DFT results

[DFT-LDA] CaAu2AgZn2 (space group P-3m1): theoretical Eg = 0.0 eV
[DFT (r2SCAN)] CuAl2-type iron distannide, Nb-on-Fe substitution, 25% Nb (remark: not the ground state): a = 6.721 Å, unit-cell parameter c = 5.378 Å, mean dopant-site bond length (CN = 10) = 2.866 Å, per-atom volume change ΔV/V0 = 4.763 %